We ran WC on BaNiPtP3 (No. 14) (remark: doubtful: it includes the strain energy of another functional's geometry) and found that its alloy formation enthalpy from the P21/c parent compounds BaPt2P3 and BaNi2P3 is 29.04 meV/atom.